| compound | space group | system | theory | EA [eV] |
|---|---|---|---|---|
| BiAgP2S6 (01-1) | P-1, No. 2 | top layer S, then S and 2 S, from the bulk band edges | r2SCAN+rVV10 | 4.65 |